First-principles data

compound  system  method  remark  ETS relative to the separated reactants [eV]  ΔE‡ (from the adsorbed state) [eV]
SiO2 (amorphous, dried, strained exposed Si, 1.4 free OH/nm²)  reaction MoO2Cl2 → MoO2Cl2* (in which the surface's O-Si bond parts) at a full inhibitor layer of (dimethylamino)trimethylsilane (bound by SiMe3(NMe2) → SiC3H9* + C2H6N*; 0.7 per nm²), 1.45 nm² of surface per supercell  rev-vdW-DF2//r²SCAN+rVV10  not checked against measurements; an unconfirmed saddle; one patch of a glass that a learned potential made; the slab has a lower form  0.05  0.80